r2SCAN+rVV10 predicts that the (001) surface of Cs2BaTiS5 (space group P21) has a specific surface energy of 0.22 J/m².